crystal; symmetry; system; method; remark; result
ordered Mg0.4Zn0.6O; No. 44; -; rigid-ion Morse (force field); without LO-TO splitting; top optical phonon 670 cm-1
Hg2Pb3S8Zn3; No. 156; -; hybrid DFT (HSE06); -; volume 26.5 Å³/atom
Pb3SnTe4; C2/m; -1% biaxial strain in the (001) plane; DFT (PBEsol); doubtful: the gap is so narrow that the bands may be inverted; hole mass (harmonic mean over directions) 0.074 m_e
H6InGaN2F6; Cm; -2% biaxial strain in the (001) plane; DFT-LDA; doubtful; hole mass (harmonic mean over directions) 4.393 m_e